{"formula": "4H-SiC", "sg": "P63mc", "case": "Cu on Si's site, on the hexagonal site of Si, net spin 1 μB at charge -2 and 0 μB at charge -3", "xc": "DD-r2SCAN", "configuration coordinate displacement ΔQ for the -2/-3 transition [amu^½ Å]": 0.52, "ΔR_max between charge states -2 and -3 [Å]": 0.05}
{"formula": "m-hafnia", "case": "Ti interstitial defect, net spin 0 μB at charge 0 and 1 μB at charge -1", "xc": "DD-r2SCAN", "remark": "the spin is unsure", "configuration coordinate displacement ΔQ for the 0/-1 transition [amu^½ Å]": 4.47, "ΔR_max between charge states 0 and -1 [Å]": 0.47}
{"formula": "beta-silicon nitride", "sg": "P63/m", "case": "Cd-on-Si substitution, net spin 2 μB at charge 0 and 1 μB at charge -1", "xc": "HSE06", "remark": "the spin is unsure", "configuration coordinate displacement ΔQ for the 0/-1 transition [amu^½ Å]": 1.38, "ΔR_max between charge states 0 and -1 [Å]": 0.11}
{"formula": "α-Al2O3", "sg": "R-3c", "case": "P on O's site, net spin 1 μB at charge 0 and 0 μB at charge -1", "xc": "HISS", "configuration coordinate displacement ΔQ for the 0/-1 transition [amu^½ Å]": 1.27, "ΔR_max between charge states 0 and -1 [Å]": 0.12}
{"formula": "InGaZnO4", "sg": "P2/m", "case": "Al on Ga's site next to a vacancy of O, with its cations ordered, on the O site with 1 Ga + 3 In neighbours at a mean 2.15 Å, net spin 1 μB at charge +1 and 0 μB at charge 0, in a metastable form at charge 0", "xc": "HSE06", "remark": "one charge is never the lowest (negative U); the pair isn't bound at some charges", "configuration coordinate displacement ΔQ for the +1/0 transition [amu^½ Å]": 3.83, "ΔR_max between charge states +1 and 0 [Å]": 0.21}
{"formula": "silicon-I", "case": "Pt–Na complex (Pt_{Si}–Na_{i}), net spin 0 μB at charge +1 and 1 μB at charge 0", "xc": "r2SCAN", "remark": "the spin is unsure", "configuration coordinate displacement ΔQ for the +1/0 transition [amu^½ Å]": 2.03, "ΔR_max between charge states +1 and 0 [Å]": 0.13}
{"formula": "diamond-cubic germanium", "sg": "Fd-3m", "case": "H interstitial defect, net spin 1 μB at charge 0 and 0 μB at charge -1, in a metastable form at charge 0", "xc": "HISS", "remark": "one charge is never the lowest (negative U)", "configuration coordinate displacement ΔQ for the 0/-1 transition [amu^½ Å]": 2.47, "ΔR_max between charge states 0 and -1 [Å]": 0.23}
{"formula": "α-quartz silicon dioxide", "sg": "P3221", "case": "Ir-on-Si substitution, net spin 2 μB at charge -3 and 1 μB at charge -4", "xc": "r2SCAN", "remark": "the spin is unsure; an unsure charge correction", "configuration coordinate displacement ΔQ for the -3/-4 transition [amu^½ Å]": 2.34, "ΔR_max between charge states -3 and -4 [Å]": 0.17}
{"formula": "zinc-blende SiGe", "sg": "F-43m", "case": "missing Si atom, an ordered alloy, net spin 2 μB at charge -2 and 1 μB at charge -3", "xc": "DD-r2SCAN", "remark": "the spin is unsure", "configuration coordinate displacement ΔQ for the -2/-3 transition [amu^½ Å]": 2.34, "ΔR_max between charge states -2 and -3 [Å]": 0.12}
{"formula": "α-gallium(III) nitride", "case": "N on the Ga site, net spin 1 μB at charge +1 and 0 μB at charge 0", "xc": "DD-r2SCAN", "configuration coordinate displacement ΔQ for the +1/0 transition [amu^½ Å]": 2.06, "ΔR_max between charge states +1 and 0 [Å]": 0.32}
{"formula": "V_O near the SiO2/GaN(1-100) interface", "case": "5.4 Å into the amorphous SiO2 from interface 2, at a site bonded to 2 Si", "xc": "HSE06", "remark": "one site in one model; this method missed its lab check; includes rebonding", "configuration coordinate displacement ΔQ for the +2/0 transition [amu^½ Å]": 15.0}
{"formula": "monoclinic zirconium dioxide", "sg": "P21/c", "case": "Te-on-O substitution, on the O site with 4 Zr neighbours at a mean 2.21 Å, net spin 0 μB at charge +4 and 1 μB at charge +3", "xc": "HISS", "remark": "it has rearranged away from the named sites; one charge is never the lowest (negative U); an unsure charge correction", "configuration coordinate displacement ΔQ for the +4/+3 transition [amu^½ Å]": 3.65, "ΔR_max between charge states +4 and +3 [Å]": 0.26}